At the RPBE level, the (001) tetragonal AlReSi surface (P4/nmm) (remark: on (001), nearest to Al) shows a dissociation barrier of adsorbed CO (RPBE) of 0.38 eV and a RPBE energy of CO fragments coadsorbed on neighboring sites of -1.82 eV.

At the DFT-r2SCAN level, monoclinic WCaN<sub>2</sub> (P2<sub>1</sub>/m) shows a ρ<sub>calc</sub> of 9.08 g/cm^3, an E<sub>hull</sub> (compound itself excluded from the hull) of 165 meV per atom, an E<sub>coh</sub> of 5.84 eV per atom and a D(E<sub>F</sub>) of 0.17 per eV per atom.

According to DFT-HSE06, orthorhombic Mo<sub>2</sub>O<sub>3</sub> (Pbcn) has a cell volume per atom of 11 Å³ per atom.

At the HSE06+D3 level, Pb3CdI8 (P63mc) shows a magnetic moment per atom of 0.0 Bohr magnetons per atom.

According to DFT-r2SCAN, trigonal Sc<sub>9</sub>Cs<sub>2</sub>Te<sub>12</sub> (P-31m) has a formation enthalpy of -1.4 eV per atom.

According to r2SCAN+rVV10, trigonal AlAuCaF<sub>10</sub> (P3) has a bulk modulus B<sub>0</sub> of 7 GPa.

According to DFT-r2SCAN, Ni7Si (P4/mmm) (remark: the magnetic order is undecided) has a largest site-resolved magnetic moment of 0.85 μ_B, a saturation magnetic polarisation J<sub>s</sub> of 0.48 T, a magnitude of the spin polarization at the Fermi level of 64 % and an energy gain of the FM state over the most stable alternative spin configuration of 3 meV per magnetic atom.

At the DFT-r2SCAN level, orthorhombic NbHf<sub>2</sub>ScC<sub>3</sub>N (Pmma) shows a cell volume per atom of 12 Å³ per atom.

According to DFT-HSE06, CaLaAl2O5F (Pmma) has a calculated E<sub>g</sub> of 5.7 eV.

According to r2SCAN+rVV10, the (331) cubic HgK<sub>2</sub>Te surface (Fm-3m) has a specific surface energy of 0.3 J m⁻².

At the r2SCAN+U level, tetragonal HfMnLi<sub>2</sub>O<sub>4</sub> (I-4m2) shows a magnetic moment per atom of 0.0 Bohr magnetons per atom.

According to RPBE, the (100) monoclinic CuFe<sub>3</sub>Mn<sub>4</sub>As<sub>4</sub> surface (Pm) has a DFT (RPBE) adsorption energy for H* of -0.21 eV, an E<sub>ads</sub> of CO (RPBE) of -1.00 eV and a RPBE-calculated ΔE<sub>ads</sub>(H) − ΔE<sub>ads</sub>(CO) of 0.79 eV.

According to DFT-r2SCAN, Pb2ZnSi2O7 (Fddd) (remark: without LO-TO splitting) has a maximum zone-center phonon frequency (no LO-TO splitting) of 1031 cm-1.

According to DFT-r2SCAN, orthorhombic ordered In<sub>0.8</sub>Al<sub>0.2</sub>N (C222<sub>1</sub>) has a G of 66 GPa and an E of 172 GPa.

According to r2SCAN+rVV10, the (001) surface of Os2Te3Se (P21) has a valence band maximum below the vacuum level of 5.0 eV.

According to DFT-r2SCAN, the (103) tetragonal SnAg<sub>3</sub>Ge<sub>4</sub>P<sub>6</sub> surface (I-42m) (remark: perhaps lowered by a distortion) has a specific surface energy of 0.9 J m⁻².

At the r2SCAN+rVV10 level, rhombohedral Y<sub>2</sub>PbTe<sub>4</sub> (R-3m) shows a ρ<sub>calc</sub> of 6.13 g/cm^3 and an E<sub>coh</sub> of 4.39 eV per atom.

According to DFT-r2SCAN, tetragonal GaFeN<sub>2</sub> (I-42d) has a magnetic moment per atom of 0.0 Bohr magnetons per atom.

According to DFT-r2SCAN, orthorhombic NiCo<sub>2</sub>Li (Immm) has a bulk modulus B<sub>0</sub> of 114 GPa.

According to r2SCANh, monoclinic Sn<sub>7</sub>Sr<sub>16</sub>TeO<sub>32</sub> (P2/m) has a calculated E<sub>g</sub> (with SOC) of 2.47 eV, a ρ<sub>calc</sub> of 5.70 g/cm^3 and an E<sub>hull</sub> (compound itself excluded from the hull) of 46 meV per atom.

According to r2SCAN+rVV10, LiSr2CuAs2 (P-6m2) has a cell volume per atom of 23 Å³ per atom.

According to r2SCAN+rVV10, rhombohedral ordered Ba<sub>0.5</sub>Sr<sub>0.5</sub>S (R-3m) has a cell volume per atom of 30 Å³ per atom.

According to DFT-HSE06, monoclinic In<sub>2</sub>HgLi<sub>2</sub>S<sub>5</sub> (Cm) has a calculated minimum vertical gap between the valence and conduction bands of 2.18 eV and a calculated E<sub>g</sub> (with SOC) of 2.17 eV.

At the DFT-r2SCAN level, the (110) half-Heusler SnAuY surface (F-43m) shows a specific surface energy of 1.4 J m⁻².